Y diffusion via vacancies in hafnium nitride in Fm-3m (replacing hafnium, with a hafnium-site vacancy as its partner) was studied in DFT (r2SCAN) (remark: not checked against measurements; activation energies built on it missed their lab check), where its migration barrier (in all three dimensions) equals 4.67 eV and its top of the highest hop in which the guest moves (above the lowest guest-vacancy pair) equals 4.35 eV. The band of the O-H stretch of hydrogen-bonded OH bonded to two Al (the higher in wavenumber of 2 such; one mode per cell) at the reacting site before the step O-SiMe3* + AlMe3 → O-AlMe2* + SiMe4 (earlier: SiMe3(NMe2) binds at O-H and loses NMe2 as HNMe2) on hydroxylated alpha-Al2O3 (0001) carrying 15.3 × 10¹⁴ bridging OH/cm² (1.4 nm² supercell) was studied in r²SCAN+rVV10 (remark: not checked against measurements), where its infrared intensity (per cell, field normal to the surface) equals 140 km/mol. CdTe (F-43m) at a substitutional Cl doping level of 9.0×10²⁰ cm⁻³ (Te-site dopant fraction x = 6.25%) (ordered neutral dopants, r2SCAN+rVV10 lattice parameters of the pristine host, spin-orbit coupling neglected) was studied in DFT (r2SCAN) (remark: not checked against measurements), where its number of free electrons per dopant equals 1. S at the O position in HZO in Pc (polar orthorhombic phase, Hf and Zr in alternate (001) planes, charge +1, spin 1/2, on the O site with 2 Hf and 1 Zr at a mean 2.11 Å, about C1 symmetry, nucleus: O with 2 Hf at 2.07 to 2.20 Å and 1 Zr at 2.17 Å, 2.6 Å from the atom with the most spin) was studied in r²SCAN on HSE06 geometries (remark: this charge is never the stable one; in a test radical the isotropic part was over 25% off the all-electron value), where its isotropic ¹⁷O hyperfine coupling a equals -27.3 MHz and its axial ¹⁷O hyperfine coupling b (A∥ = a + 2b) equals -18.0 MHz. the protolytic elimination of HCl from IrCl(CO)3 + H2O2 to form Ir(OOH)(CO)3 in the gas phase was studied in transition-state theory with Eckart tunneling on PBE0-D3(BJ)//ωB97X-D3(BJ) (remark: the same calculation in ωB97M-V missed its lab check on rates), where its log10 of the rate constant in cm³ molecule⁻¹ s⁻¹ (100 °C, high-pressure limit) equals -23.2, its log10 of the rate constant in cm³ molecule⁻¹ s⁻¹ (200 °C, high-pressure limit) equals -21.5, its log10 of the rate constant in cm³ molecule⁻¹ s⁻¹ (300 °C, high-pressure limit) equals -20.3 and its log10 of the rate constant in cm³ molecule⁻¹ s⁻¹ (400 °C, high-pressure limit) equals -19.4. Interstitial N paired with Zr at the Al position in wurtzite aluminum nitride (charge +1, spin 1/2, about C1 symmetry, nucleus: N with 1 N at 1.34 Å, 1 Al at 1.79 Å and 1 Zr at 2.06 Å, part of the defect and with the most spin) was studied in hybrid DFT (HSE06), where its net p spin on the atom (in its PAW sphere) equals 0.385 electrons. Within PW6B95-D3(BJ)//ωB97X-D3(BJ), gas-phase ligand exchange between TiH2Br2 and AlH3 to form TiH3Br and AlH2Br (remark: not checked against measurements) is found to have a reaction enthalpy at 298 K of 47.9 kJ/mol. A N monovacancy paired with Be at the Ga position in wurtzite gallium nitride in P63mc (Cs-symmetric defect, net charge +2) was studied in HSE06 at r²SCAN's lattice, where its mean distance from Be to 3 N neighbours (for the defect's Be) equals 1.701 Å. the reaction Ni(acac)2(g) + Si2H6(g) → Ni(s) + 2 SiH3OC(CH3)(CHC(CH3)(O))(g) (acac: acetylacetonate) was studied in r²SCAN+rVV10//rev-vdW-DF2 (remark: this method missed its lab check, putting depositions too far uphill), where its electronic reaction energy equals -0.87 eV, its reaction free energy with each gas at 1 bar (200 °C) equals -0.93 eV, its reaction free energy with each gas at 1 bar (300 °C) equals -0.94 eV and its reaction free energy with each gas at 1 bar (400 °C) equals -0.96 eV. Within r²SCAN+rVV10, the band of the rock of CH3 bonded to Si (mixed with the antisymmetric Si-C stretch of CH3 bonded to Si; the lower in wavenumber of 2 such; 2 modes per cell) at the reacting site after the step O-H* + SiMe3(NMe2) → O-SiMe3* + HNMe2 on hydroxyl-covered monoclinic ZrO2(-111) with 4.5 bridged OH groups per nm² (1.3 nm² supercell) (remark: not checked against measurements; the product may have lower forms) is found to have an infrared intensity (per cell, field normal to the surface) of 0.0 km/mol. oxygen-vacancy–fluorine complex near the interface of an amorphous La2O3 film on amorphous SiO2 (a-La2O3 side of interface 1, d = 2.4 Å) was studied in DFT (r2SCAN) (remark: one site in one model; a lower electronic state wasn't relaxed; includes a wider rearrangement of the stack; not checked against measurements), where its binding energy (positive if bound) relative to interstitial F 5.2 Å into the amorphous La2O3 (Fermi level at the CBM of amorphous La2O3) equals -0.26 eV. the reaction WCl6(g) + 3 chd(g) → W(s) + 3 C6H6(g) + 6 HCl(g) (chd: 1,3-cyclohexadiene) was studied in optB88-vdW//rev-vdW-DF2 (remark: this method missed its lab check, putting depositions too far uphill), where its electronic reaction energy equals 1.01 eV, its reaction free energy with each gas at 1 bar (200 °C) equals -2.77 eV, its reaction free energy with each gas at 1 bar (300 °C) equals -3.43 eV and its reaction free energy with each gas at 1 bar (400 °C) equals -4.10 eV. the gas-phase protolysis WF6 + CH3C(O)OH → W(CH3C(O)O)F5 + HF was studied in PBE0-D3(BJ)//ωB97X-D3(BJ) (ωB97X-V for some structures) (remark: the same calculation in ωB97M-V missed its lab check on activation energies), where its activation enthalpy at 298 K (from separated reactants, singlet path) equals 45.8 kJ/mol. Within DD-PBE0 on HSE06 geometries, Na at the Mg position paired with B at the Mg position in periclase (magnesium oxide) (charge +1, spin 1/2, about C1 symmetry, nucleus: Mg with 6 O at 2.05 to 2.15 Å, 2.15 Å from the atom with the most spin) is found to have a quadrupole coupling eQVzz/h of ²⁵Mg of 4.62 MHz and a net spin on the atom (in its Voronoi cell) of -0.004 electrons. A Ga atom (bonded to 4 O; 3.73 Å from the defect) at an O vacancy (charge 0; the missing O was bonded to 3 Ga; nearest metals Ga at 1.5 Å, Ga at 1.6 Å, Ga at 2.3 Å, In at 3.5 Å and Ga at 3.7 Å) in amorphous indium-gallium oxide (1:5 In:Ga) was studied in DFT (r2SCAN) (remark: such values missed their lab check; a learned potential made the glass), where its quadrupole coupling C_Q of ⁷¹Ga equals -18.3 MHz and its field-gradient asymmetry η equals 0.84. a slab of Pca2_1 Hf0.5Zr0.5O2(111) in contact on both sides with the (111) surface of short-circuited iridium electrodes (6 cation planes thick, ordered alloy, fcc Ir strained to fit the film, abrupt single-domain model, polarization counted from cubic fluorite, with 1/2 F added for each outermost cation at its top interface, at the top electrode) was studied in PBEsol with a finer k-mesh on r²SCAN+rVV10 geometries (remark: the same calculation in r2SCAN+rVV10 missed its lab check; includes any change in the interface's bonding), where its change in the electron barrier on polarization switching (pointing away from the electrode minus toward it) equals -0.11 eV.